| crystal | method | remark | result |
|---|---|---|---|
| reaction Ru(Cp)* → Ru* + (Cp)* on Ru(10-15) | harmonic transition-state theory on optB88-vdW//rev-vdW-DF2 | the same calculation in rev-vdW-DF2 missed its lab check on barriers | 200 °C forward rate constant, log10(k/s⁻¹) 2.6; 300 °C forward rate constant, log10(k/s⁻¹) 4.4; 400 °C forward rate constant, log10(k/s⁻¹) 5.8; log₁₀(k_−1/s⁻¹), reverse step, per site with θ = 1 for each reacting adsorbate, T = 300 °C 6.8 |
| surface reaction MoI2* + H* ⟶ MoI* + HI* on the Mo(110) slab | harmonic transition-state theory on r2SCAN+rVV10//rev-vdW-DF2 | the same calculation in rev-vdW-DF2 missed its lab check on barriers; a bond is so stretched that an adsorbate may be little more than its pieces; no saddle, and the path may rise further | log10(k_f/s⁻¹) at 200 °C, per site at unit coverages -13.9; log10(k_f/s⁻¹) at 300 °C, per site at unit coverages -9.0; log10(k_f/s⁻¹) at 400 °C, per site at unit coverages -5.6 |